When N on O's site in monoclinic HfO2 (P21/c) (on the O site with 3 Hf neighbours at a mean 2.08 Å, net spin 0 μB at charge +5 and 1 μB at charge +4) is calculated with DD-r²SCAN (remark: it has rearranged away from the named sites; an unsure charge correction; the host itself traps this carrier about as well), the transition level above valence band (+5/+4) is 0.78 eV and the transition level below conduction band (+5/+4) is 5.80 eV.